Be-doped wurtzite ZnO with Be on 8.33% of cation sites, (0001) epitaxial film, +1% biaxial strain, alloy modeled by one Zn44Be4O48 SQS | r2SCAN+rVV10 (remark: not checked against measurements) | lattice constant a 3.210 Å | lattice constant c 5.071 Å
the gas-phase dissociation H2NCH2CH2NH2⁺ → NH2CHCH2NH2 + H⁺, parent molecule: ethylenediamine | ωB97M-V//ωB97X-D3(BJ) (remark: not checked against measurements) | dissociation energy at 0 K 9.24 eV
clean monoclinic HfO2(001), ordered monolayer of the thiol C12H26S (R-SH → RS* + H*, R = dodecyl, H* on a surface anion), Γ = 3.79 molecules nm⁻², 1/cell | r2SCAN+rVV10 on rev-vdW-DF2 geometries (remark: this kind of calculation missed its lab check; such changes were mostly too negative) | change in work function on coating (the step in the vacuum level, with no band bending) -1.19 eV
hafnium zirconium oxide HfZrO4 (space group P-1), hafnium-site sodium, atomically ordered alloy | HSE | highest stable charge 1 e | lowest stable charge -3 e
the gas-phase dissociation As(NMe2)2 → As(NMe2) + NMe2 | B2GP-PLYP-D3(BJ)//ωB97X-D3(BJ) (remark: not checked against measurements; a ground state's spin is unsure) | bond dissociation energy at 0 K 2.34 eV
amorphous In-Ga-Zn-O (In:Ga:Zn = 10:1:1), O atom (bonded to 3 In; 3.42 Å from the defect) at interstitial H (charge +1; as a hydroxyl; nearest metals Ga at 2.4 Å, In at 2.6 Å, In at 2.9 Å, In at 3.1 Å and In at 3.3 Å) | r²SCAN (remark: such values missed their lab check; a learned potential made the glass; includes a lasting rearrangement of the glass) | quadrupole coupling C_Q of ¹⁷O 2.36 MHz | field-gradient asymmetry η 0.73
ion-pair production in the gas phase (e + AgCl(PH3) → Ag(PH3)⁺ + Cl⁻ + e) | CCSD(T)//ωB97X-D3(BJ) (remark: not checked against measurements) | thermochemical threshold energy at 0 K 6.64 eV
freestanding (001)-oriented rutile TiO2 (P42/mnm) film 10 cation layers thick, double-sided adsorption, 4 H2O per side per (2×2) cell of 84 Å² | r2SCAN+rVV10 (remark: the same calculation in HSE06 missed its lab check; sensitive to the arrangement of H; the k-mesh can miss a band edge) | ionisation energy (from the bulk band edge, mean of both faces) 6.59 eV
Mg-doped SrTiO3 perovskite (1 Mg replacing Sr per 4 f.u.), stress-free, space group Pm, pseudocubic axes a ≤ b ≤ c, single domain at 0 K and fixed strain | r2SCAN+rVV10 with PBEsol's Born charges and ε∞ (remark: this method missed its lab check; the cell is polar, so this may be a frozen ferroelectric's response; omits the quantum motion that keeps real SrTiO3 non-polar) | permittivity between fields of ±1 MV/cm (along b) 91.6 | polarization induced by 1 MV/cm (along b) 8.02 μC/cm² | energy density stored at 1 MV/cm (along b) 3.73 J/cm³
aqueous reaction in which H2O2 oxidizes GeH3-H at its Ge–H bond, 3 additional explicit water molecules, 1 M etchant, single-step oxidation | ωB97M-V/SMD//B3LYP-D4 (remark: this method missed its lab check; B3LYP-D4 and ωB97M-V disagree, so the saddle may be misplaced; probably too high, as this functional overestimates saddles with a long O-O bond; ωB97M-V's barriers for Ge and SiGe are far above those from measured etch rates) | Gibbs energy barrier at 25 °C (largest rise from the reactants or any minimum reached first) 170.2 kJ/mol | log10 of the Eyring rate per bond in s⁻¹ (25 °C, 1 mol/L of etchant) -17.0 | log10 of the second-order Eyring rate constant per bond in L mol⁻¹ s⁻¹ (25 °C, dilute limit) -17.0
the reaction Rh(MeCp)* + H* → Rh* + MeCpH* on Rh(211), MeCpH: 1-methylcyclopentadiene | harmonic transition-state theory on RPBE//rev-vdW-DF2 (remark: the saddle is only one stage's, and another may be higher; the barrier may be too low, as DFT didn't follow the whole path; DFT didn't follow the whole path) | log10 of the forward rate constant in s⁻¹ (200 °C, per site at unit coverages) -6.1 | log10 of the forward rate constant in s⁻¹ (300 °C, per site at unit coverages) -2.9 | log10 of the forward rate constant in s⁻¹ (400 °C, per site at unit coverages) -0.7 | log10 of the backward rate constant in s⁻¹ (300 °C, per site at unit coverages) 1.0
amorphous In-Ga-Zn-O (In:Ga:Zn = 2:1:3), Zn atom (neighbours O at 1.90, 1.98 and 1.98 Å; H at 1.76 Å; nearest metal Zn at 2.99 Å; 1.76 Å from the defect) at an O vacancy holding one H (charge -1; as H on metal; the missing O was bonded to 2 In and 2 Zn; nearest metals Zn at 1.9 Å, In at 1.9 Å, Zn at 2.3 Å, In at 2.6 Å and Zn at 3.7 Å) | r2SCAN ΔSCF (remark: not checked against measurements; a learned potential made the glass; it may ionize in a larger cell; metals trap two of the electrons, and in HSE06 such forms are almost never as stable as charge +1; without the cell's charged background, about 0.2 eV higher per unit of positive charge) | core-level Zn 2p binding-energy shift (relative to its element's mean in the defect-free film) 0.50 eV
adsorbed SiH2I on the Ni-terminated (100) surface of δ-Ni2Si (axis convention b < a < c) | rev-vdW-DF2 (remark: a pose with a barely broken bond is lower; some starts fell apart, so it may be short-lived) | net Bader charge on the adsorbate 0.14 e | work function change on adsorption (one adsorbate per 1.05 nm²) -0.03 eV | highest harmonic wavenumber of the adsorbate 2150 cm-1
amorphous SiO2 substrate (OH density 4.1/nm²) after the tetrakis(dimethylamino)molybdenum precursor chemisorbs on O-H* and loses one ligand as dimethylamine to leave O-Mo(NMe2)3*, H2 adsorbed, 1.45 nm² slab cell, gas phase at 10 Pa | transition-state theory on rev-vdW-DF2//r2SCAN+rVV10 (remark: not checked against measurements; one patch of a glass that a learned potential made; the adsorbed molecule has a nearly broken bond; the slab has a lower form) | log10 of the equilibrium fractional coverage by the intact molecule, ignoring reactions (250 °C) -10.6
the gas-phase dissociative ionization e⁻ + YBr2 → YBr⁺ + Br + 2 e⁻ | PBE0-D3(BJ)//ωB97X-D3(BJ) (remark: not checked against measurements) | thermochemical threshold energy at 0 K 10.82 eV
interstitial H in amorphous In-Ga-Zn oxide (In:Ga:Zn = 3:2:1), 174-atom sample no. 3 | HSE06 + transition-state theory with r2SCAN prefactors (remark: a learned potential made the glass; the activation energy is too high, to judge by measurements) | log10 of the defect's diffusivity in cm²/s (charge +1, at 100 °C) -20.1 | log10 of the defect's diffusivity in cm²/s (charge +1, at 200 °C) -15.8 | log10 of the defect's diffusivity in cm²/s (charge +1, at 300 °C) -13.0 | log10 of the defect's diffusivity in cm²/s (charge +1, at 400 °C) -11.1